Simulation summary

Within r2SCAN, a Sr-for-C substitution (Sr_C) in 4H-SiC (on the 2a site with 4 Si neighbours at a mean 1.89 Å) is found to have a dNN(Sr–Si) at q = +5 of 2.63 Å, a distance of the Sr atom from the lattice site, charge +5 of 0.38 Å, a dNN(Sr–Si) at q = +4 of 2.56 Å, a distance of the Sr atom from the lattice site, charge +4 of 0.90 Å, a dNN(Sr–Si) at q = +3 of 2.54 Å and a distance of the Sr atom from the lattice site, charge +3 of 0.92 Å.
Within DD-RSH-CAM, a Sr-for-Ge substitution (Sr_Ge) in GeSi3 (P-4m2) (an ordered alloy) is found to have a dNN(Sr–Si) at q = -2 of 3.01 Å and a distance of the Sr atom from the lattice site, charge -2 of 1.12 Å.
A substitutional Sr dopant (Sr_Si) in c-Si was studied in HSE06, where its dNN(Sr–Si) at q = +1 equals 2.81 Å, its distance of the Sr atom from the lattice site, charge +1 equals 1.17 Å, its dNN(Sr–Si) at q = 0 equals 2.82 Å, its distance of the Sr atom from the lattice site, charge 0 equals 1.19 Å, its dNN(Sr–Si) at q = -1 equals 2.94 Å and its distance of the Sr atom from the lattice site, charge -1 equals 1.19 Å.